Simulation summary

Crystal; Symmetry; System; Functional; Result
NaLiNb2Te4; P-3m1; on the lattice of NaLiNb2Se4; r2SCAN; "elastic constant C33 191.2 GPa; elastic constant C44 94.19 GPa; ν_VRH 0.287; aggregate compressional wave velocity V_P 5.331 km/s; polycrystalline transverse sound velocity 2.913 km/s; Debye temperature (elastic) 360.5 K"
AuCoS2; R-3m; -; LDA; "elastic constant C33 374.2 GPa; elastic constant C44 18.83 GPa; ν_VRH 0.372; aggregate compressional wave velocity V_P 4.738 km/s; polycrystalline transverse sound velocity 2.141 km/s; Debye temperature (elastic) 286.5 K"
GaAl3P3As; P3m1; -; r2SCAN; "elastic constant C33 184.8 GPa; elastic constant C44 40.51 GPa; ν_VRH 0.257; Vickers hardness (empirical model) 7.549 GPa; aggregate compressional wave velocity V_P 6.966 km/s; polycrystalline transverse sound velocity 3.986 km/s"
Ne (neon); P6_3/mmc; pressurized to 1.5 GPa; r2SCAN+D3(BJ); "elastic constant C33 24.89 GPa; elastic constant C44 4.93 GPa; ν_VRH 0.315"
AgF2H; R-3m; -; PBEsol; "elastic constant C33 72.00 GPa; elastic constant C44 3.47 GPa; ν_VRH 0.469; aggregate compressional wave velocity V_P 3.364 km/s; polycrystalline transverse sound velocity 0.818 km/s; Debye temperature (elastic) 116.0 K"
Ti2Sb; P63/mmc; -; HSE03; "elastic constant C33 290.1 GPa; elastic constant C44 24.59 GPa; ν_VRH 0.394; aggregate compressional wave velocity V_P 4.948 km/s; polycrystalline transverse sound velocity 2.069 km/s; Debye temperature (elastic) 266.3 K"
CoTaGe2; P4/nmm; -; PBEsol; "elastic constant C33 270.7 GPa; elastic constant C44 121.2 GPa; ν_VRH 0.265; aggregate compressional wave velocity V_P 5.343 km/s; polycrystalline transverse sound velocity 3.021 km/s; Debye temperature (elastic) 411.7 K"
GaSrBa2O; P4/mmm; -; HSE06; "elastic constant C33 69.28 GPa; elastic constant C44 25.70 GPa; ν_VRH 0.239; aggregate compressional wave velocity V_P 3.630 km/s; polycrystalline transverse sound velocity 2.126 km/s; Debye temperature (elastic) 224.3 K"
Sn2TaZr3; P-3m1; -; PBEsol; "elastic constant C33 225.6 GPa; elastic constant C44 33.12 GPa; ν_VRH 0.361; aggregate compressional wave velocity V_P 4.437 km/s; polycrystalline transverse sound velocity 2.070 km/s; Debye temperature (elastic) 252.8 K"
Ca4SbSe2Cl; I4/mmm; lattice parameters set to Ca4AsSe2Cl values; r2SCAN; "elastic constant C33 99.19 GPa; elastic constant C44 23.30 GPa; ν_VRH 0.248; aggregate compressional wave velocity V_P 5.112 km/s; polycrystalline transverse sound velocity 2.959 km/s; Debye temperature (elastic) 329.4 K"
Ac2NOCl; P3m1; -; PBEsol; "elastic constant C33 74.50 GPa; elastic constant C44 31.18 GPa; ν_VRH 0.306; aggregate compressional wave velocity V_P 3.689 km/s; polycrystalline transverse sound velocity 1.949 km/s; Debye temperature (elastic) 229.5 K"
LuTlTe2; P6_3/mmc; lattice parameters set to CsLuTe2 values; PBEsol; "elastic constant C33 35.94 GPa; elastic constant C44 8.07 GPa; ν_VRH 0.210; aggregate compressional wave velocity V_P 2.162 km/s; polycrystalline transverse sound velocity 1.310 km/s; Debye temperature (elastic) 130.0 K"